{"compound": "Pb₃Zn₂S₅", "space_group": "C2/m", "method": "DFT-HSE06", "enthalpy of formation [eV/atom]": -0.6}